We ran r²SCAN+rVV10//rev-vdW-DF2 on the reaction Ru(Me-amd)2(CO)2* → Ru(CH3NC(CH3)NCH2)(Me-amd)(CO)2* + H* on Ru(10-15) (Me-amd: N,N'-dimethylacetamidinate) (remark: the same calculation in rev-vdW-DF2 missed its lab check; DFT didn't follow the whole path) and found that its barrier height from the adsorbed reactant to the transition state is 0.82 eV and its apparent activation barrier, referenced to the gas-phase reactant is -5.62 eV.